Calculated properties

| compound | symmetry | system | theory | surface energy [J/m2] |
|---|---|---|---|---|
| (010)-oriented Pd4Ni2Si3 surface | Amm2, no. 38 | film thickness 15.9 Å | DFT (r2SCAN) | 1.98 |